Relaxed structures from a DFT study of a Si vacancy near the interface of HfO2/SiO2 on Si0.75Ge0.25(001) strained to Si

They can include metastable forms and reference structures, such as a clean host or a free molecule. Learned potentials proposed many of the starting structures, and made any amorphous part.

A periodic cell (Ge22H4Hf33O130Si99, charge +3, net moment 1 μB), relaxed in r2SCAN:
288
Lattice="10.8885 0 0 0 10.8885 0 1.0626 -0.3853 38.1647" pbc="T T T"
Si 2.482 6.783 0.051
O 2.893 2.618 0.161
Si 4.052 3.764 0.229
O 8.358 8.265 0.155
Si 1.559 1.69 0.327
Si 4.053 9.426 0.33
Si 7.278 7.03 0.406
Si 7.498 1.915 0.464
Si 9.167 3.684 0.489
Ge 5.612 8.203 1.63
Ge 2.6 10.78 1.606
Si 8.442 0.188 1.735
Ge 0.066 2.777 1.748
Si 5.68 2.778 1.662
Si 3.111 5.411 1.74
Ge 8.508 5.572 1.784
Si 4.207 1.312 2.934
Ge 7.008 9.623 3.009
Ge 1.498 4.2 3.051
Si 7.016 4.175 3.115
Si 4.362 6.832 3.126
Si 10.058 7.104 3.085
Si 1.257 9.22 3.067
Si 9.83 1.333 3.219
Si 5.581 0.059 4.391
Ge 2.93 2.732 4.377
Si 8.36 2.744 4.441
Si 2.89 8.162 4.414
Ge 8.426 8.232 4.417
Si 5.686 5.481 4.512
Si 0.228 5.578 4.497
Si 0.243 10.795 4.513
Si 1.588 1.353 5.814
Si 6.969 1.391 5.755
Si 4.282 4.111 5.784
Si 9.74 4.127 5.796
Si 7.054 6.843 5.837
Si 4.271 9.55 5.78
Si 1.614 6.833 5.853
Si 9.717 9.569 5.874
Si 2.967 0.045 7.189
Ge 8.324 0.049 7.196
Si 0.213 2.74 7.164
Ge 5.619 2.731 7.163
Ge 2.948 5.457 7.221
Si 8.415 5.49 7.196
Si 5.657 8.204 7.177
Ge 11.077 8.159 7.209
Si 4.297 1.379 8.599
Si 9.732 1.404 8.551
Si 1.554 4.089 8.571
Ge 7.003 4.134 8.561
Si 4.343 6.824 8.574
Si 9.729 6.809 8.625
Si 6.992 9.546 8.588
Ge 1.573 9.58 8.571
Si 11.031 0.016 9.937
Si 2.953 2.788 9.931
Si 5.681 0.038 9.963
Ge 8.359 2.718 9.991
Si 11.104 5.449 9.965
Si 5.646 5.477 9.987
Ge 2.968 8.181 9.981
Si 8.359 8.192 9.965
Si 1.555 1.396 11.154
Si 9.708 4.129 11.307
Si 1.567 6.808 11.339
Si 6.996 6.839 11.318
Si 4.374 9.562 11.309
Si 6.998 1.348 11.419
Si 4.312 4.114 11.381
Si 9.69 9.552 11.37
Ge 2.949 0.103 12.556
Ge 11.06 2.66 12.589
Si 2.978 5.538 12.725
Ge 8.34 5.478 12.748
Si 11.093 8.18 12.697
Si 8.33 -0.024 12.823
Si 5.661 2.735 12.794
Ge 5.686 8.197 12.791
Ge 1.559 4.088 13.902
Si 1.639 9.583 13.896
Si 4.287 1.331 14.102
Si 9.765 1.312 14.08
Si 9.752 6.853 14.105
Si 6.982 4.1 14.191
Si 4.228 6.918 14.202
Ge 7.03 9.533 14.38
Si 0.537 0.164 15.341
Si 2.63 2.51 15.267
Si 10.929 5.218 15.287
Si 8.713 2.958 15.367
Si 3.246 8.766 15.397
Si 5.051 10.428 15.449
Si 5.827 5.76 15.489
O 1.555 1.375 15.733
Si 8.258 7.835 15.668
O 9.824 4.095 15.796
O 7.062 6.752 15.871
H 0.824 5.824 16.379
O 3.053 3.321 16.588
O 8.178 2.168 16.677
O 11.184 10.221 16.721
H 5.307 -0.025 16.849
O 2.455 8.626 16.84
O 5.084 5.433 16.886
O 8.9 8.074 17.142
Si 1.265 9.343 17.723
O 6.475 3.572 17.975
O 10.023 5.891 18.135
Si 7.84 2.717 18.18
Si 2.583 3.376 18.15
O 1.057 3.968 18.229
Si 5.309 4.652 18.29
Si 9.778 7.473 18.395
O 11.21 8.226 18.397
O 9.218 3.459 18.643
O 2.682 1.882 18.721
O 3.825 4.21 18.801
Si 10.493 4.481 18.824
O 1.966 10.257 18.841
O 7.387 1.522 19.131
O 5.959 5.568 19.443
Si 2.069 0.754 19.695
O 8.98 7.707 19.797
O 0.567 1.278 20.034
O 6.659 10.063 20.119
Si 7.519 0.537 20.404
O 10.72 4.746 20.381
O 9.124 0.269 20.532
O 2.938 0.563 21.028
Si 6.386 5.184 20.968
Si 10.376 1.03 21.19
O 7.829 4.522 21.216
Si 9.185 7.984 21.394
Hf 5.991 8.801 21.467
O 5.279 4.148 21.578
O 6.382 6.658 21.66
O 10.365 8.949 21.704
O 7.087 1.189 21.805
O 3.247 5.745 21.804
O 10.015 2.412 22.033
Hf 9.703 4.455 21.995
O 4.143 8.22 22.028
O 9.315 6.576 22.244
O 7.85 8.573 22.213
O 2.848 3.128 22.308
Si 3.883 4.353 22.337
O 1.542 7.688 22.283
O 11.018 0.27 22.471
Si 3.004 7.172 22.509
O 5.376 10.276 22.723
Hf 3.147 1.025 22.947
O 11.285 4.808 23.289
Hf 0.685 9.223 23.257
O 2.571 9.946 23.432
Hf 7.568 6.632 23.49
Hf 6.572 0.839 23.691
O 4.9 1.956 23.735
O 1.576 1.804 23.872
O 3.832 4.587 23.994
O 6.461 4.996 23.967
Hf 10.421 1.529 24.091
O 8.85 4.852 24.094
O 8.397 1.98 24.153
O 3.333 7.193 24.187
O 5.867 7.606 24.189
Hf 1.837 3.818 24.312
Hf 4.425 9.18 24.266
O 11.452 7.817 24.793
Hf 10.421 6.023 24.871
O 8.722 7.447 24.934
O 10.623 10.593 24.87
O 6.202 10.135 25.038
Hf 5.026 5.911 25.124
O 3.7 0.335 25.196
Hf 7.497 3.597 25.162
O 10.984 3.065 25.394
O 1.366 5.468 25.612
O 6.573 1.658 25.701
Hf 4.532 2.197 25.865
O 2.702 3.001 26.041
O 5.578 4.003 26.084
Hf 2.143 7.308 26.137
O 3.701 8.763 26.168
O 6.688 6.257 26.468
O 3.746 6.011 26.65
O 9.767 5.97 26.746
O 8.587 9.762 26.659
Hf 6.806 -0.257 26.897
Hf 8.279 7.58 26.918
Hf 10.504 10.414 26.915
O 1.436 0.767 26.996
O 1.262 9.11 26.999
Hf 3.006 10.469 27.029
O 7.979 3.738 27.065
O 9.906 1.444 27.175
Hf 0.917 2.705 27.278
O 4.671 0.884 27.501
O 6.491 8.795 27.698
Hf 6.489 4.901 28.032
O 9.959 7.928 28.146
O 1.918 6.882 28.203
O 7.248 1.11 28.345
O 10.373 3.89 28.353
Hf 8.857 2.475 28.519
O 2.22 3.769 28.463
O 4.881 3.648 28.605
Hf 3.357 5.456 28.614
O 8.004 6.154 28.698
Hf 9.934 5.836 28.86
O 5.2 6.371 28.994
O 2.758 9.691 28.989
O 10.6 10.317 29.011
Hf 0.822 8.501 29.084
Hf 5.578 1.86 29.337
O 0.907 1.842 29.509
Hf 5.764 8.306 29.518
O 7.269 3.439 29.559
O 5.381 10.446 29.796
O 3.717 1.477 30.063
O 11.039 6.926 30.245
Hf 2.346 2.941 30.327
O 9.248 1.847 30.43
O 2.883 5.1 30.518
O 7.371 8.204 30.525
Hf 3.574 10.331 30.641
Hf 10.876 0.468 30.716
O 9.502 4.622 30.892
O 4.393 8.436 31.032
O 0.932 9.342 31.005
O 5.84 2.463 31.406
Hf 7.905 3.205 31.529
O 1.931 0.83 31.765
O 1.045 3.664 31.79
Si 10.559 4.47 32.086
Si 7.695 8.392 32.091
O 3.494 3.369 32.227
Hf 11.142 7.827 32.196
O 7.072 4.884 32.274
O 9.872 0.056 32.433
O 2.381 7.192 32.387
O 9.156 7.834 32.377
O 7.438 9.93 32.507
Hf 2.487 5.164 32.551
Si 4.815 2.578 32.667
O 11.207 5.793 32.736
O 7.806 1.694 32.826
O 6.488 7.56 32.908
O 3.22 9.816 32.851
Hf 4.054 7.931 33.045
Si 8.405 0.226 33.074
Si 2.738 0.447 33.137
O 4.238 1.117 33.101
O 4.711 5.913 33.127
O 9.773 3.558 33.222
Si 6.36 5.914 33.251
O 5.419 3.291 34.023
O 11.245 8.667 34.028
O 1.917 0.74 34.475
O 2.3 5.214 34.538
O 8.286 0.053 34.722
O 7.172 5.834 34.691
Si 9.985 3.424 34.859
O 3.409 7.612 34.961
O 11.495 2.855 35.25
O 9.662 4.909 35.423
O 9.268 7.463 35.407
Si 10.758 8.134 35.43
O 3.468 2.513 35.548
O 8.785 2.527 35.455
Si 5.095 2.758 35.526
Si 2.394 6.478 35.505
Si 1.937 1.922 35.576
Si 8.502 6.041 35.592
Si 7.821 1.241 35.696
O 6.206 1.559 35.729
O 11.852 7.09 36.017
O 10.682 9.366 36.602
O 5.398 3.755 36.818
O 2.879 5.768 36.949
O 1.825 1.23 37.059
O 7.946 6.002 37.141
O 8.188 0.768 37.224
H 10.776 3.675 37.34
H 5.738 9.721 37.332
O 4.118 7.841 37.908
Si 10.092 9.292 38.071

A periodic cell (Ge22H4Hf33O130Si99, charge +4), relaxed in r2SCAN:
288
Lattice="10.8885 0 0 0 10.8885 0 1.0626 -0.3853 38.1647" pbc="T T T"
Si 2.486 6.78 0.032
O 2.899 2.614 0.176
Si 4.057 3.763 0.22
O 8.359 8.275 0.162
Si 1.56 1.692 0.317
Si 4.056 9.425 0.317
Si 7.283 7.035 0.394
Si 7.502 1.917 0.451
Si 9.173 3.688 0.476
Ge 5.615 8.205 1.624
Ge 2.601 10.778 1.597
Si 8.449 0.192 1.721
Ge 0.067 2.779 1.744
Si 5.686 2.78 1.651
Si 3.115 5.414 1.728
Ge 8.513 5.576 1.773
Si 4.211 1.312 2.922
Ge 1.503 4.204 3.038
Ge 7.012 9.628 2.996
Si 7.021 4.179 3.105
Si 4.364 6.833 3.115
Si 10.065 7.107 3.079
Si 1.255 9.221 3.065
Si 9.832 1.334 3.211
Si 5.584 0.059 4.384
Ge 2.934 2.733 4.369
Si 8.362 2.746 4.434
Si 2.892 8.161 4.409
Ge 8.428 8.234 4.41
Si 5.688 5.485 4.504
Si 0.232 5.577 4.493
Si 0.243 10.798 4.511
Si 6.97 1.393 5.746
Si 1.591 1.357 5.805
Si 4.285 4.113 5.773
Si 9.741 4.13 5.788
Si 1.616 6.832 5.847
Si 7.055 6.846 5.828
Si 4.272 9.552 5.771
Si 9.716 9.572 5.867
Si 2.97 0.047 7.185
Ge 8.322 0.049 7.195
Si 0.215 2.743 7.161
Ge 5.622 2.733 7.162
Ge 2.951 5.455 7.22
Si 8.417 5.493 7.192
Si 5.659 8.206 7.173
Ge 11.077 8.161 7.207
Si 9.732 1.405 8.542
Si 4.298 1.381 8.593
Si 1.554 4.09 8.568
Ge 7.005 4.138 8.554
Si 4.346 6.824 8.566
Si 9.728 6.812 8.618
Si 6.99 9.547 8.584
Ge 1.574 9.583 8.562
Si 11.029 0.017 9.942
Si 2.954 2.789 9.935
Si 5.681 0.041 9.966
Ge 8.36 2.717 9.999
Si 5.647 5.477 9.995
Si 11.106 5.454 9.966
Ge 2.967 8.18 9.983
Si 8.359 8.193 9.966
Si 1.555 1.394 11.152
Si 9.709 4.135 11.301
Si 1.566 6.812 11.338
Si 6.997 6.842 11.317
Si 4.374 9.56 11.304
Si 6.996 1.349 11.422
Si 4.311 4.115 11.383
Si 9.687 9.553 11.369
Ge 2.945 0.101 12.576
Ge 11.062 2.66 12.608
Si 2.976 5.541 12.731
Si 11.089 8.179 12.705
Si 8.328 -0.026 12.83
Si 5.66 2.739 12.803
Ge 8.339 5.477 12.767
Ge 5.687 8.199 12.808
Ge 1.554 4.099 13.907
Si 1.636 9.576 13.902
Si 4.287 1.333 14.108
Si 9.764 1.309 14.082
Si 9.755 6.851 14.112
Si 6.981 4.098 14.199
Si 4.221 6.922 14.205
Ge 7.027 9.537 14.387
Si 2.622 2.517 15.287
Si 10.932 5.222 15.318
Si 0.534 0.159 15.363
Si 8.713 2.951 15.392
Si 3.242 8.769 15.419
Si 5.822 5.76 15.512
Si 5.054 10.441 15.47
O 1.547 1.378 15.728
Si 8.26 7.833 15.69
O 9.827 4.09 15.793
O 7.061 6.753 15.862
H 0.832 5.829 16.402
O 3.043 3.33 16.597
O 8.173 2.158 16.686
O 11.185 10.211 16.73
H 5.322 -0.013 16.867
O 5.072 5.441 16.897
O 2.452 8.622 16.85
O 8.903 8.073 17.152
Si 1.263 9.336 17.749
O 6.47 3.576 17.951
O 10.016 5.884 18.125
Si 7.829 2.716 18.196
Si 2.575 3.375 18.17
O 1.049 3.968 18.228
Si 5.307 4.65 18.306
Si 9.775 7.462 18.415
O 11.21 8.211 18.401
O 9.213 3.457 18.636
O 2.676 1.875 18.715
O 3.822 4.208 18.807
Si 10.485 4.479 18.839
O 1.966 10.258 18.848
O 7.36 1.527 19.139
O 5.966 5.565 19.445
Si 2.07 0.755 19.712
O 8.972 7.698 19.803
O 0.568 1.279 20.037
O 6.656 10.058 20.118
Si 7.514 0.532 20.41
O 10.716 4.753 20.386
O 9.123 0.278 20.507
O 2.947 0.564 21.032
Si 6.391 5.186 20.978
Si 10.369 1.031 21.191
O 7.832 4.517 21.207
Si 9.184 7.986 21.403
Hf 5.988 8.806 21.481
O 5.28 4.15 21.575
O 6.391 6.663 21.659
O 10.373 8.947 21.684
O 7.095 1.18 21.812
O 3.246 5.743 21.8
O 10.011 2.415 22.027
Hf 9.699 4.454 22.011
O 4.139 8.217 22.009
O 9.313 6.577 22.247
O 7.854 8.582 22.219
O 2.854 3.124 22.306
Si 3.884 4.353 22.338
O 1.541 7.687 22.278
O 11.001 0.267 22.471
Si 3.004 7.172 22.503
O 5.365 10.284 22.728
Hf 3.155 1.025 22.959
O 11.287 4.809 23.288
Hf 0.683 9.221 23.253
O 2.567 9.944 23.429
Hf 7.569 6.641 23.5
Hf 6.572 0.838 23.702
O 4.905 1.961 23.742
O 1.573 1.801 23.866
O 3.831 4.59 23.993
O 6.463 5.002 23.962
Hf 10.42 1.526 24.096
O 8.851 4.852 24.091
O 8.396 1.982 24.153
O 3.335 7.198 24.181
O 5.865 7.614 24.181
Hf 1.837 3.816 24.313
Hf 4.419 9.184 24.273
O 11.454 7.815 24.789
Hf 10.423 6.022 24.875
O 8.728 7.45 24.938
O 10.623 10.59 24.869
O 6.2 10.135 25.042
Hf 5.026 5.914 25.121
O 3.698 0.335 25.19
Hf 7.495 3.599 25.162
O 10.984 3.066 25.392
O 1.368 5.467 25.611
O 6.575 1.658 25.707
Hf 4.534 2.2 25.873
O 2.702 2.999 26.038
O 5.577 4.005 26.077
Hf 2.142 7.308 26.136
O 3.701 8.764 26.17
O 6.689 6.256 26.462
O 3.747 6.013 26.646
O 9.767 5.967 26.747
O 8.585 9.761 26.661
Hf 6.803 -0.26 26.903
Hf 8.278 7.581 26.922
Hf 10.501 10.412 26.915
O 1.434 0.767 26.994
O 1.26 9.109 26.996
Hf 3.003 10.469 27.029
O 7.978 3.737 27.064
O 9.905 1.444 27.171
Hf 0.915 2.704 27.277
O 4.67 0.878 27.5
O 6.492 8.788 27.698
Hf 6.489 4.9 28.029
O 9.959 7.925 28.146
O 1.917 6.88 28.201
O 7.248 1.107 28.348
O 10.372 3.887 28.354
Hf 8.855 2.473 28.518
O 2.221 3.765 28.461
O 4.882 3.64 28.594
Hf 3.355 5.454 28.608
O 8.002 6.154 28.696
Hf 9.932 5.833 28.858
O 5.199 6.366 28.991
O 2.755 9.69 28.985
O 10.599 10.316 29.01
Hf 0.822 8.5 29.08
Hf 5.578 1.858 29.335
O 0.906 1.839 29.508
Hf 5.764 8.301 29.517
O 7.267 3.438 29.558
O 5.378 10.437 29.791
O 3.718 1.473 30.064
O 11.039 6.924 30.244
Hf 2.345 2.937 30.325
O 9.245 1.845 30.431
O 2.883 5.099 30.515
O 7.372 8.201 30.526
Hf 3.572 10.326 30.636
Hf 10.875 0.466 30.714
O 9.5 4.619 30.893
O 4.39 8.43 31.031
O 0.934 9.341 31.002
O 5.842 2.457 31.406
Hf 7.905 3.202 31.526
O 1.932 0.828 31.765
O 1.046 3.663 31.788
Si 10.561 4.468 32.084
Si 7.695 8.391 32.09
O 3.495 3.369 32.224
Hf 11.14 7.824 32.186
O 7.072 4.881 32.274
O 9.873 0.053 32.432
O 2.38 7.192 32.389
O 9.155 7.834 32.382
Hf 2.488 5.163 32.542
O 7.436 9.93 32.506
Si 4.815 2.576 32.663
O 11.206 5.792 32.736
O 7.808 1.696 32.836
O 6.487 7.56 32.908
O 3.224 9.816 32.853
Hf 4.055 7.931 33.039
Si 8.406 0.224 33.07
Si 2.74 0.445 33.135
O 4.238 1.121 33.112
O 4.709 5.912 33.126
O 9.777 3.556 33.224
Si 6.359 5.913 33.246
O 5.42 3.292 34.021
O 11.25 8.666 34.023
O 1.918 0.739 34.475
O 2.298 5.205 34.535
O 8.288 0.048 34.722
O 7.171 5.834 34.69
Si 9.987 3.424 34.856
O 3.41 7.608 34.965
O 11.496 2.857 35.259
O 9.662 4.907 35.429
O 9.268 7.464 35.412
Si 10.762 8.13 35.419
O 8.792 2.525 35.466
Si 5.096 2.758 35.519
Si 2.39 6.475 35.492
Si 1.938 1.924 35.57
O 3.471 2.512 35.56
Si 8.503 6.041 35.582
Si 7.823 1.241 35.687
O 6.209 1.563 35.736
O 11.851 7.087 36.016
O 10.688 9.369 36.592
O 5.397 3.757 36.816
O 2.87 5.76 36.945
O 1.824 1.232 37.059
O 7.946 6.004 37.138
O 8.19 0.761 37.221
H 10.795 3.69 37.337
H 5.741 9.724 37.324
O 4.12 7.84 37.906
Si 10.086 9.301 38.051

A periodic cell (Ge22H4Hf33O130Si99, charge +1, net moment 1 μB), relaxed in r2SCAN:
288
Lattice="10.8885 0 0 0 10.8885 0 1.0626 -0.3853 38.1647" pbc="T T T"
Si 9.877 9.107 0.066
O 2.853 2.68 0.161
Si 3.962 3.888 0.23
Si 1.72 7.273 0.17
O 8.601 8.087 0.194
Si 3.982 9.43 0.307
Si 1.544 1.723 0.353
Si 7.372 7.039 0.401
Si 7.541 1.79 0.506
Si 9.141 3.634 0.527
Si 8.669 0.003 1.601
Si 5.667 2.787 1.635
Si 2.888 5.615 1.586
Ge 5.627 8.218 1.563
Ge 2.604 10.812 1.652
Ge 0.054 2.783 1.814
Ge 8.483 5.527 1.833
Si 4.205 1.345 2.94
Ge 7.058 9.651 2.921
Ge 1.529 4.256 3.026
Si 4.306 6.839 3.026
Si 6.981 4.145 3.132
Si 10.041 7.096 3.136
Si 1.226 9.248 3.112
Si 9.765 1.299 3.208
Si 5.606 0.056 4.353
Ge 2.912 2.756 4.38
Si 2.898 8.176 4.402
Ge 8.379 8.235 4.419
Si 8.345 2.736 4.455
Si 5.628 5.501 4.466
Si 0.218 5.553 4.523
Si 0.214 10.834 4.544
Si 1.576 1.377 5.823
Si 6.956 1.385 5.756
Si 4.263 4.13 5.778
Si 9.719 4.123 5.809
Si 1.61 6.841 5.84
Si 7.007 6.841 5.82
Si 4.277 9.566 5.76
Si 9.692 9.569 5.87
Ge 8.31 0.048 7.207
Si 2.963 0.056 7.181
Ge 5.603 2.74 7.157
Si 11.087 2.75 7.184
Ge 2.934 5.469 7.228
Si 8.387 5.499 7.19
Si 5.639 8.212 7.178
Ge 11.066 8.164 7.205
Si 4.284 1.389 8.598
Si 9.72 1.405 8.558
Si 1.538 4.104 8.58
Ge 6.988 4.139 8.557
Si 4.325 6.836 8.579
Si 9.709 6.816 8.618
Si 6.976 9.548 8.593
Ge 1.565 9.588 8.562
Si 11.024 0.021 9.94
Si 2.94 2.796 9.935
Si 5.667 0.045 9.966
Ge 8.344 2.725 9.993
Si 5.633 5.483 9.987
Si 11.083 5.459 9.971
Ge 2.951 8.189 9.986
Si 8.347 8.2 9.968
Si 1.544 1.403 11.159
Si 9.693 4.134 11.313
Si 1.548 6.817 11.346
Si 6.984 6.844 11.319
Si 4.357 9.573 11.315
Si 6.986 1.355 11.422
Si 4.299 4.123 11.383
Si 9.68 9.559 11.373
Ge 2.939 0.112 12.553
Ge 11.047 2.668 12.583
Si 2.963 5.543 12.728
Ge 8.326 5.487 12.741
Si 11.08 8.189 12.705
Si 8.322 -0.014 12.826
Si 5.648 2.742 12.796
Ge 5.673 8.204 12.784
Ge 1.55 4.087 13.911
Si 1.628 9.596 13.904
Si 4.275 1.338 14.105
Si 9.757 1.324 14.088
Si 9.737 6.859 14.109
Si 6.972 4.108 14.192
Si 4.221 6.921 14.205
Ge 7.021 9.536 14.38
Si 0.529 0.176 15.338
Si 2.624 2.511 15.263
Si 10.913 5.222 15.275
Si 8.702 2.97 15.356
Si 3.24 8.772 15.387
Si 5.04 10.429 15.44
Si 5.821 5.766 15.481
Si 8.243 7.84 15.66
O 1.55 1.383 15.758
O 9.809 4.106 15.814
O 7.049 6.759 15.897
H 0.799 5.831 16.373
O 3.057 3.315 16.595
O 8.168 2.183 16.678
O 11.175 10.239 16.731
H 5.287 -0.03 16.845
O 2.452 8.636 16.844
O 5.086 5.425 16.888
O 8.891 8.077 17.144
Si 1.26 9.354 17.714
O 6.467 3.564 18.02
Si 2.584 3.377 18.148
Si 7.842 2.719 18.179
O 1.057 3.968 18.238
O 10.021 5.898 18.155
Si 5.304 4.656 18.292
Si 9.773 7.484 18.387
O 11.205 8.238 18.401
O 2.683 1.89 18.742
O 9.216 3.462 18.657
O 3.82 4.217 18.81
Si 10.493 4.483 18.824
O 1.959 10.26 18.848
O 7.409 1.511 19.131
O 5.95 5.579 19.449
Si 2.067 0.753 19.698
O 8.98 7.719 19.8
O 0.566 1.279 20.047
O 6.662 10.062 20.129
Si 7.523 0.538 20.409
O 10.725 4.739 20.386
O 9.125 0.261 20.558
O 2.934 0.56 21.037
Si 6.389 5.186 20.966
Si 10.379 1.028 21.204
O 7.832 4.522 21.218
Si 9.189 7.984 21.394
Hf 5.996 8.797 21.472
O 5.284 4.15 21.581
O 6.39 6.659 21.665
O 10.369 8.945 21.718
O 7.082 1.193 21.806
O 3.249 5.744 21.804
O 10.019 2.41 22.047
Hf 9.708 4.453 21.996
O 4.145 8.217 22.018
O 9.318 6.574 22.242
O 7.855 8.574 22.22
O 2.855 3.125 22.313
Si 3.887 4.354 22.338
O 1.547 7.687 22.287
O 11.022 0.267 22.483
Si 3.01 7.173 22.509
O 5.378 10.275 22.727
Hf 3.155 1.021 22.953
O 11.291 4.804 23.293
Hf 0.689 9.22 23.267
O 2.577 9.94 23.437
Hf 7.578 6.632 23.495
Hf 6.576 0.837 23.695
O 4.908 1.955 23.741
O 1.583 1.798 23.875
O 3.836 4.592 23.993
O 6.469 4.997 23.961
Hf 10.428 1.523 24.108
O 8.857 4.85 24.098
O 8.403 1.973 24.156
O 3.342 7.196 24.185
O 5.875 7.608 24.188
Hf 1.844 3.813 24.318
Hf 4.431 9.181 24.274
O 11.46 7.81 24.797
Hf 10.428 6.017 24.883
O 8.732 7.443 24.941
O 10.628 10.583 24.876
O 6.214 10.132 25.039
Hf 5.037 5.909 25.125
O 3.713 0.327 25.194
Hf 7.499 3.594 25.162
O 10.994 3.061 25.4
O 1.377 5.464 25.613
O 6.581 1.654 25.703
Hf 4.542 2.187 25.879
O 2.714 2.992 26.039
O 5.584 3.997 26.072
Hf 2.154 7.302 26.143
O 3.712 8.758 26.172
O 6.7 6.247 26.464
O 3.757 6.006 26.644
O 8.593 9.753 26.668
O 9.782 5.967 26.754
Hf 6.808 -0.265 26.906
Hf 8.289 7.571 26.932
Hf 10.51 10.404 26.93
O 1.446 0.758 26.985
O 1.271 9.102 27
Hf 3.012 10.459 27.041
O 7.99 3.735 27.057
O 9.914 1.436 27.17
Hf 0.929 2.695 27.294
O 4.688 0.861 27.497
O 6.489 8.789 27.695
Hf 6.503 4.892 28.037
O 1.947 6.887 28.203
O 9.966 7.923 28.157
O 7.262 1.105 28.345
O 10.383 3.886 28.347
Hf 8.868 2.469 28.524
O 2.234 3.768 28.454
O 4.9 3.63 28.587
Hf 3.372 5.45 28.621
O 8.013 6.152 28.697
Hf 9.945 5.826 28.884
O 5.217 6.36 28.986
O 2.767 9.696 28.993
O 10.611 10.313 29.012
Hf 0.833 8.492 29.095
Hf 5.595 1.85 29.354
O 0.923 1.837 29.488
Hf 5.759 8.305 29.525
O 7.29 3.443 29.555
O 5.398 10.454 29.805
O 3.724 1.473 30.042
O 11.077 6.905 30.233
Hf 2.358 2.939 30.328
O 9.273 1.854 30.419
O 2.91 5.082 30.511
O 7.371 8.2 30.511
Hf 10.895 0.466 30.726
Hf 3.586 10.331 30.656
O 9.531 4.635 30.88
O 4.388 8.436 31.018
O 0.935 9.335 31.004
O 5.848 2.471 31.395
Hf 7.925 3.21 31.541
O 1.942 0.824 31.754
O 1.055 3.652 31.779
Si 10.577 4.466 32.088
Si 7.72 8.375 32.078
O 3.501 3.348 32.201
Hf 11.171 7.822 32.224
O 7.095 4.888 32.261
O 9.177 7.792 32.31
O 9.884 0.084 32.425
O 2.393 7.177 32.386
O 7.48 9.916 32.485
Hf 2.512 5.148 32.571
Si 4.823 2.57 32.666
O 7.802 1.68 32.789
O 11.243 5.774 32.751
O 3.216 9.808 32.84
O 6.514 7.558 32.901
Si 8.415 0.225 33.08
Si 2.739 0.441 33.142
O 4.248 1.096 33.061
O 4.734 5.915 33.074
Hf 4.062 7.92 33.07
O 9.768 3.549 33.198
Si 6.379 5.911 33.249
O 5.413 3.294 34.01
O 11.181 8.749 33.979
O 1.914 0.742 34.467
O 2.482 5.116 34.541
O 8.271 0.06 34.712
O 7.163 5.822 34.69
Si 9.978 3.42 34.855
O 3.407 7.578 34.928
O 11.496 2.858 35.222
O 9.24 7.478 35.324
O 8.781 2.512 35.42
O 9.645 4.906 35.385
Si 10.754 8.118 35.382
O 3.47 2.489 35.515
Si 5.09 2.77 35.531
Si 2.419 6.408 35.499
Si 1.934 1.922 35.585
Si 8.505 6.057 35.587
Si 7.81 1.238 35.713
O 6.197 1.566 35.693
O 11.776 6.906 35.68
O 10.889 9.161 36.646
O 5.37 3.775 36.797
O 2.75 5.921 37.023
O 1.821 1.254 37.067
O 7.992 6.017 37.136
O 8.145 0.787 37.227
H 5.649 9.752 37.313
H 10.736 3.655 37.376
O 3.95 7.958 37.933
